Computed values

ZrHfCB in No. 123; DFT-LDA; lowest optical phonon at the zone centre (negative if imaginary) 173.1 cm⁻¹